Computed values

With PBEsol on r2SCAN geometries, we obtain for Cu-site B in amorphous Cu50Ta50 (avg. over sites) (remark: not checked against measurements; a learned potential made the glass; only 1 site gave a value; sites were chosen for an easy hop of the host's atom) a binding energy to a neighbouring Cu vacancy (positive if they attract) of 0.16 eV and a barrier to hop into a neighbouring Cu vacancy of 1.00 eV.
Calculations on Cu-site Pd in amorphous Cu50Zr50 (avg. over sites) with RPBE on r2SCAN geometries (remark: not checked against measurements; a learned potential made the glass; sites were chosen for an easy hop of the host's atom) yield a binding energy to a neighbouring Cu vacancy (positive if they attract) of 0.12 eV.